Simulation summary

Task: estimate the r2SCAN meta-GGA result for BiTaS₂ (P6₃/mmc).
Answer: formation energy -0.90 eV per atom

Task: estimate the r2SCAN+rVV10 result for alpha-CsCl (Pm-3m).
Answer: lowest optical phonon frequency ω_opt(Γ) 107 cm-1 and highest zone-centre vibrational frequency including the LO shift 166 cm-1

Q: What does DD-r2SCANH with spin-orbit coupling give for Rb₂CO₃ (P2₁/c)?
A: The offset of the lowest direct gap above the band gap computed with DD-r²SCANH is 0.02 eV.

Task: estimate the r2SCAN+rVV10 result for KZn2As2 (P-3m1).
Answer: V/N 23.0 Å3/atom

Task: estimate the r2SCAN+rVV10 result for BaTlBi (P3m1).
Answer: V/N 37.4 Å3/atom

In experiments on AgGaTe2 (I-42d), the band gap is 1.35 eV (chalcopyrite).
Q: What does r2SCAN+rVV10 give for AgGaTe₂ (I4̄2d)?
A: The computed lowest direct bandgap is 0.75 eV.

Q: What does r2SCAN+rVV10, averaged at 300 K give for CsMn4As3 (P4/mmm)?
A: The mean hole effective mass mh* is 0.90 m0.

Q: What does r2SCAN+rVV10 give for In4Sn (R-3m)?
A: The lowest plasma energy ħω_p over all polarisations is 8.59 eV and the mean imaginary relative permittivity ε″ due to interband transitions in the 800–2500 nm range is 73.1.